DFT results

[r2SCAN meta-GGA] V2FeCo9 (space group P4/mmm): ρ × λ (worst axis) = 16.4 ×10⁻¹⁶ Ω m², transport spin polarisation = -40 %
[r2SCAN meta-GGA] beta-Ti3Au (space group Pm-3n): DOS at the Fermi level (SOC included) = 0.85 per eV per atom
[r2SCAN meta-GGA] Pr2MgIrO6 (space group P21/c): E_f = -2.71 eV atom⁻¹
[r2SCAN meta-GGA] RbY(SeO3)2 (space group Pnma): Rb 4p orbital occupancy per atom = 6.0, occupied Rb 4p band center relative to the valence band maximum = -8.62 eV, Y 4d orbital occupancy per atom = 1.2, occupied Y 4d band center relative to the valence band maximum = -3.20 eV, Se 4p orbital occupancy per atom = 2.1, occupied Se 4p band center relative to the valence band maximum = -4.72 eV
[r²SCAN+rVV10] BeInCl3 (space group C2/m): effective mass of electrons = 0.53 m_0
[r²SCAN+rVV10] La2MgN (space group R3m): E_f = -0.77 eV atom⁻¹
[r2SCAN meta-GGA] PrPdPb (space group P-62m): average partial charge on praseodymium by Bader partitioning = 1.49 e, average partial charge on palladium by Bader partitioning = -1.07 e, average partial charge on lead by Bader partitioning = -0.42 e
[r2SCAN meta-GGA] Y2ZnTiO6 (space group P21/c): elastic constant C44 = 114 GPa, elastic constant C55 = 83.4 GPa, elastic constant C66 = 67.7 GPa, elastic constant C15 = 1.4 GPa, elastic constant C25 = -0.8 GPa, elastic constant C35 = 1.8 GPa